Computed values

formula	case	theory	remark	impurity segregation energy with respect to a substitutional lattice site in bulk CuAl2 (negative if bound) [eV]
Mo-for-Al substitution at the (101)[010] symmetric tilt grain boundary in the θ phase CuAl2	substituting on the most compressed Al site, one solute atom per 0.92 nm²	r2SCAN	not checked against measurements; a lower structure of the clean boundary exists	0.39